Calculated properties

| Compound | Case | Theory | Remark | Mean absolute ¹¹⁵In NQCC (C_Q) for 35 sites occupied by In [MHz] | min abs(C_Q) for ¹¹⁵In over 35 sites where that atom is In [MHz] | Largest ¹¹⁵In NMR quadrupolar coupling magnitude C_Q among 35 sites where the atom in question is indium [MHz] | Standard deviation (1σ) of the magnitude of the ¹¹⁵In quadrupolar coupling constant C_Q over 35 In sites [MHz] | ¹¹⁵In NMR quadrupolar coupling magnitude abs(C_Q), averaged over the 15 sites with 3 In–O bonds each [MHz] | ¹¹⁵In NMR quadrupolar coupling magnitude abs(C_Q), averaged over the 15 sites with 4 In–O bonds each [MHz] |
|---|---|---|---|---|---|---|---|---|---|
| a-InGaZnO<sub>4</sub> model prepared by cooling at 270 K/ps | metal with a share of the trapped electrons at interstitial H (charge -1; with two electrons trapped on metals) | LAK on r²SCAN geometries | such values missed their lab check, which had only other elements; a learned potential made the glass; some sites may ionize in a larger cell; some sites aren't minima in HSE06; some sites include a lasting rearrangement of the glass; most sites are probably less stable than at charge +1 | 309 | 105 | 545 | 86 | 348 | 284 |